Calculated properties

DFT-PBEsol predicts that lanthanum niobium sulfide (LaNbS4) (space group P2/c, #13) (remark: without LO-TO splitting) has a maximum zone-center phonon frequency (no LO-TO splitting) of 416 cm^-1.
DFT-r2SCAN gives Tl2H2IBr3 (space group Fmm2, #42) a mass per unit volume of 5.413 g/cm³, a nearest-neighbor distance averaged over all atoms of 2.160 Å, a unit-cell edge length a of 8.139 Å, a lattice constant b of 10.85 Å, a unit-cell edge length c of 10.80 Å and an average distance between each Br atom and its closest neighbour of 1.668 Å.
DFT-r2SCAN gives LiCa2AsO (space group P4/mmm) a conduction-band effective mass of 0.24 m0.
DFT-PBEsol predicts that BaCaCuGa intermetallic (space group R3m, #160) has a phonon-limited basal-plane resistivity at 300 K of 53.85 μΩ cm, a c-axis electron-phonon resistivity at 300 K of 65.23 μΩ cm, an EPC constant λ of 0.430 and an electron MFP at 300 K of 5.560 nm.